{"formula": "HfSiO₄", "sg": "I4₁/amd, #141", "case": "V_O-mediated N_O diffusion, path: the lowest for long-range travel along one line, charge -1", "xc": "HSE06", "remark": "a rival form or path lies close; not checked against measurements", "migration volume (positive if pressure raises the barrier) [Å^3]": 4.9, "strain derivative of the migration barrier for biaxial strain in the (001) plane (tensile positive) [meV/%]": -92, "minimum strain derivative of the migration barrier over orientations, uniaxial stress along [100] (tensile strain positive) [meV/%]": -59, "highest change in migration barrier per unit tensile strain over all orientations, uniaxial stress along [100] [meV/%]": -28}
{"formula": "c-BN", "case": "gallium interstitial migration, path: the lowest for long-range travel, charge +1", "xc": "HSE06", "remark": "a rival form or path lies close; not checked against measurements", "migration volume (positive if pressure raises the barrier) [Å^3]": 0.2, "lowest slope of migration energy vs. tensile biaxial strain in the (001) plane among hop orientations [meV/%]": -76, "highest slope of migration energy vs. tensile biaxial strain in the (001) plane among hop orientations [meV/%]": 112, "minimum strain derivative of the migration barrier over orientations, uniaxial stress along [110] (tensile strain positive) [meV/%]": -308, "highest change in migration barrier per unit tensile strain over all orientations, uniaxial stress along [110] [meV/%]": 250}
{"formula": "cubic Sc₂O₃", "case": "V_Sc-mediated Zr_Sc diffusion, path: the lowest for long-range travel, charge -2", "xc": "PBEsol", "remark": "a rival form or path lies close; not checked against measurements", "migration volume (positive if pressure raises the barrier) [Å^3]": -4.8, "lowest slope of migration energy vs. tensile biaxial strain in the (001) plane among hop orientations [meV/%]": -83, "highest slope of migration energy vs. tensile biaxial strain in the (001) plane among hop orientations [meV/%]": 180, "minimum strain derivative of the migration barrier over orientations, uniaxial stress along [110] (tensile strain positive) [meV/%]": -81, "highest change in migration barrier per unit tensile strain over all orientations, uniaxial stress along [110] [meV/%]": 138}
{"formula": "Ta", "sg": "Im-3m", "case": "Cr migration by the vacancy mechanism, path: the lowest for long-range travel, on Ta's site, paired with a vacancy of Ta", "xc": "r2SCAN", "remark": "the same calculation in PBEsol missed its lab check", "migration volume (positive if pressure raises the barrier) [Å^3]": 4.6, "lowest slope of migration energy vs. tensile biaxial strain in the (110) plane among hop orientations [meV/%]": -65, "highest slope of migration energy vs. tensile biaxial strain in the (110) plane among hop orientations [meV/%]": -47, "slope of the hopping barrier versus tensile strain for uniaxial loading along [100] [meV/%]": -15}
{"formula": "theta-TaN", "case": "V_N-mediated As_N diffusion, path: the lowest for long-range travel within one plane", "xc": "RPBE", "remark": "a rival form or path lies close; a doubtful electronic state; not checked against measurements", "migration volume (positive if pressure raises the barrier) [Å^3]": 2.2, "strain derivative of the migration barrier for biaxial strain in the (001) plane (tensile positive) [meV/%]": -100, "minimum strain derivative of the migration barrier over orientations, uniaxial stress along [100] (tensile strain positive) [meV/%]": -68, "highest change in migration barrier per unit tensile strain over all orientations, uniaxial stress along [100] [meV/%]": 30}
{"formula": "cubic CaF₂", "case": "copper interstitial migration, path: the lowest for long-range travel, charge +2", "xc": "PBEsol", "remark": "a rival form or path lies close; not checked against measurements", "migration volume (positive if pressure raises the barrier) [Å^3]": 11.5}
{"formula": "alpha-quartz GeO2", "sg": "P3121", "case": "Pd migration by the interstitial mechanism, path: the lowest for long-range travel along one line, charge 0", "xc": "HSE06", "remark": "a rival form or path lies close; not checked against measurements", "migration volume (positive if pressure raises the barrier) [Å^3]": 1.1, "strain derivative of the migration barrier for biaxial strain in the (001) plane (tensile positive) [meV/%]": -13, "minimum strain derivative of the migration barrier over orientations, uniaxial stress along [100] (tensile strain positive) [meV/%]": -33, "highest change in migration barrier per unit tensile strain over all orientations, uniaxial stress along [100] [meV/%]": 9}
{"formula": "A-type La₂O₃", "case": "V_La-mediated Ca_La diffusion, path: the lowest for long-range travel within one plane, charge -4", "xc": "HSE06", "remark": "the pair may not be bound; a rival form or path lies close; not checked against measurements", "migration volume (positive if pressure raises the barrier) [Å^3]": 10.6, "strain derivative of the migration barrier for biaxial strain in the (001) plane (tensile positive) [meV/%]": -89, "minimum strain derivative of the migration barrier over orientations, uniaxial stress along [100] (tensile strain positive) [meV/%]": -116, "highest change in migration barrier per unit tensile strain over all orientations, uniaxial stress along [100] [meV/%]": 149}
{"formula": "cubic ZrN", "case": "V_Zr-mediated Nb_Zr diffusion, path: the lowest for long-range travel", "xc": "RPBE", "remark": "a rival form or path lies close; not checked against measurements", "migration volume (positive if pressure raises the barrier) [Å^3]": 8.7, "lowest slope of migration energy vs. tensile biaxial strain in the (001) plane among hop orientations [meV/%]": -323, "highest slope of migration energy vs. tensile biaxial strain in the (001) plane among hop orientations [meV/%]": -140, "minimum strain derivative of the migration barrier over orientations, uniaxial stress along [100] (tensile strain positive) [meV/%]": -133, "highest change in migration barrier per unit tensile strain over all orientations, uniaxial stress along [100] [meV/%]": 18}
{"formula": "zinc-blende InP", "sg": "F-43m", "case": "Ca migration by the interstitial mechanism, path: the lowest for long-range travel, charge +2", "xc": "r2SCAN", "remark": "a rival form or path lies close; this method missed its lab check", "migration volume (positive if pressure raises the barrier) [Å^3]": 3.0, "strain derivative of the migration barrier for biaxial strain in the (001) plane (tensile positive) [meV/%]": -12, "minimum strain derivative of the migration barrier over orientations, uniaxial stress along [110] (tensile strain positive) [meV/%]": -42, "highest change in migration barrier per unit tensile strain over all orientations, uniaxial stress along [110] [meV/%]": 31}